Computed values

compound & case & theory & remark & result \\
\hline
polar o-phase (Pca21) HfO$_{2}$ (111) film with 8 layers of metal ions and vacuum on both sides & polar along c, each face carrying 4 H$_{2}$O per 45 Å² surface cell & one-shot HSE06 on r2SCAN+rVV10 orbitals and geometries & not checked against measurements; includes the effect of the field from its faces' net charge & excess energy per surface area (mean of both faces, relative to the crystal and free H2O at 0 K) 0.010 J/m²; energy relative to the bulk monoclinic (P21/c) phase and free H2O at 0 K 73.7 meV per cation \\
the 180° domain wall on (110) in tetragonal PbTiO3 & at -2% biaxial strain across the polar axis & PBEsol & the same calculation in r2SCAN+rVV10 missed its lab check & wall width 2ξ of a tanh profile 2.3 Å \\
wurtzite zinc monoxide & $\mathrm{V_{Zn}}$-mediated $\mathrm{Cu_{Zn}}$ diffusion, path: the lowest for long-range travel within one plane, charge -2 & r²SCAN & a rival form or path lies close; the supercell may bias an open shell's anisotropy; not checked against measurements & migration barrier at a hydrostatic volume change of -1.5% 1.012 eV; migration barrier at a hydrostatic volume change of +1.5% 1.174 eV; migration barrier at -2% biaxial strain in the (001) plane 0.937 eV; migration barrier at +2% biaxial strain in the (001) plane 1.279 eV; migration barrier at -1% strain under uniaxial stress along [100] in the most favourable orientation 1.008 eV; migration barrier at +1% strain under uniaxial stress along [100] in the most favourable orientation 1.079 eV \\
glassy Ga$_{2}$O$_{3}$ & O atom (bonded to 3 Ga at 1.85 to 1.90 Å), defect-free, melt-quenched sample 4 & r2SCAN with semicore states & such values missed their lab check; a learned potential made the glass & quadrupole coupling C_Q of ¹⁷O 6.07 MHz \\